Simulation summary

r2SCAN+D3 gives IrAsI in P-3m1 a formation energy of -0.22 eV per atom. r2SCAN meta-GGA predicts that La2ZrS5 in Pmc21 has a formation energy of -2.24 eV per atom. HSE06 hybrid DFT predicts that calcium ferrite-type strontium samarium oxide has a formation energy of -3.31 eV per atom. r2SCAN meta-GGA predicts that Nb2VAl in P42/mmc has a formation energy of -0.18 eV per atom. DFT (PBE) predicts that CaCo2Os2B4 in P-4 has a formation energy of -0.35 eV per atom. r2SCAN+U predicts that Sr2BiFeO6 in R32 has a formation energy of -2.16 eV per atom. r2SCAN meta-GGA gives La2YZr2Si4 in Pc a formation energy of -0.83 eV per atom. r2SCAN meta-GGA gives LiRhAs in P4/nmm a formation energy of -0.69 eV per atom. r2SCAN meta-GGA predicts that CaCuTeI in P3m1 has a formation energy of -1.13 eV per atom. HSEsol predicts that Li2BeCl4 in I-42m has a formation energy of -1.81 eV per atom. Measurements on Li2BeCl4 (phase not stated) find a formation enthalpy of -1320 kJ/mol (298 K). DFT (PBE) predicts that LaRu2Al2B in P4/mmm has a formation energy of -0.62 eV per atom. r2SCAN meta-GGA predicts that ThMgZn2 in Fm-3m has a formation energy of -0.23 eV per atom.